Computed values

optB88-vdW//rev-vdW-DF2 gives Mo(CH2CHCH2)4 adsorbed on the Mo (110) facet (remark: the same calculation in rev-vdW-DF2 missed its lab check on binding energies) a free energy of adsorption with harmonic vibrational contributions at 200 °C and 10 Pa of -1.23 eV, a free energy of adsorption with harmonic vibrational contributions at 300 °C and 10 Pa of -0.97 eV and a free energy of adsorption with harmonic vibrational contributions at 400 °C and 10 Pa of -0.71 eV.